DFT results

Compound & Symmetry & Method & Frequency of the lowest Γ-point optical mode (negative values denote imaginary frequencies) [cm^-1] \\
\hline
MgHg5Se4Te2 & P3m1, no. 156 & PET-MAD-S 1.6 (machine-learned potential) & 13.44 \\